We ran non-spin-polarized r2SCAN+rVV10//rev-vdW-DF2 on *CH2CCH2 → *CH2CCH + *H over Ir(211) (remark: the same calculation in rev-vdW-DF2 missed its lab check; these minima needn't be the lowest) and found that its ETS − E_min, with min the local minimum just before the transition state is -0.001 eV and its intrinsic reverse barrier from the local minimum adjoining the transition state on the product side is 1.025 eV.
We ran non-spin-polarized r2SCAN+rVV10//rev-vdW-DF2 on *NHNH → *NHN + *H over Ru(10-15) (remark: the same calculation in rev-vdW-DF2 missed its lab check; these minima needn't be the lowest) and found that its ETS − E_min, with min the local minimum just before the transition state is 1.038 eV and its intrinsic reverse barrier from the local minimum adjoining the transition state on the product side is 0.796 eV.
We ran non-spin-polarized r2SCAN+rVV10//rev-vdW-DF2 in VASP on the reaction NH3* + I* → NH2* + HI* on IrAl(110) (remark: the same calculation in rev-vdW-DF2 missed its lab check; these minima needn't be the lowest) and found that its ETS − E_min, with min the local minimum just before the transition state is 1.733 eV and its intrinsic reverse barrier from the local minimum adjoining the transition state on the product side is 0.104 eV.